DFT results

With r²SCAN, we obtain for monoclinic Sn2GeSiO8 (C2) (remark: doubtful: the cell and its end members may not have kept one structure) a mixing enthalpy with respect to C2 Ge3SiO8 and C2 Sn3SiO8 of 92.14 meV per atom.